Calculations on dissociative electron attachment to gas-phase RhCl(CO)3 producing RhCl(CO)2⁻ and CO with PBE0-D3(BJ)//ωB97X-D3(BJ) (remark: not checked against measurements) yield a thermochemical threshold energy at 0 K of -0.86 eV.

With B2GP-PLYP-D3(BJ)//ωB97X-D3(BJ), we obtain for the gas-phase dissociative ionization e⁻ + InF3(SMe2) → InF2(SMe2) + F⁺ + 2 e⁻ (remark: not checked against measurements) a thermochemical threshold energy at 0 K of 22.05 eV.

Calculations on the gas-phase dissociative electron attachment e⁻ + i-C3F7I → CF3CFICF2 + F⁻ (parent molecule: heptafluoro-2-iodopropane) with PBE0-D3(BJ)//ωB97X-D3(BJ) (remark: not checked against measurements) yield a thermochemical threshold energy at 0 K of 1.74 eV.

With B2GP-PLYP-D3(BJ)//ωB97X-D3(BJ), we obtain for the dissociative attachment process e + MoH2Cl → H⁻ + MoHCl in the gas phase (remark: not checked against measurements) a thermochemical threshold energy at 0 K of 1.89 eV.

With r2SCAN-D4//ωB97X-D3(BJ), we obtain for the gas-phase dissociative ionization e⁻ + In(OiPr)3 → In(OiPr)2⁺ + OiPr + 2 e⁻ (remark: not checked against measurements) a thermochemical threshold energy at 0 K of 9.74 eV.

With r2SCAN-D4//ωB97X-D3(BJ), we obtain for the gas-phase dissociative electron attachment e⁻ + SiMeBr → SiBr + CH3⁻ (remark: not checked against measurements) a thermochemical threshold energy at 0 K of 2.98 eV.

With PBE0-D3(BJ)//ωB97X-D3(BJ), we obtain for the gas-phase ion-pair process e⁻ + C3H6 → C2H3⁺ + CH3⁻ + e⁻ (parent molecule: propene) (remark: not checked against measurements) a thermochemical threshold energy at 0 K of 13.01 eV.

Calculations on the gas-phase dissociative electron attachment e⁻ + MoO2H → MoO2 + H⁻ with B2GP-PLYP-D3(BJ)//ωB97X-D3(BJ) (remark: not checked against measurements) yield a thermochemical threshold energy at 0 K of 2.51 eV.